First-principles data

Formula, Space group, Method, B0 [GPa]
MgB2C2, Ibam, r²SCAN, 156
Ta2Se, C2/m, r²SCAN, 143
Ag2CdGeTe4, I-4, r2SCAN+rVV10, 46
NdIrSi3, I4mm, r²SCAN, 135
Lu2SI2, P-3m1, r2SCAN+rVV10, 35
Zr4Ga3Ge, Imm2, r²SCAN, 126
NaGdSe2, R-3m, r²SCAN, 41
Y6Se3S2, R-3m, r²SCAN, 79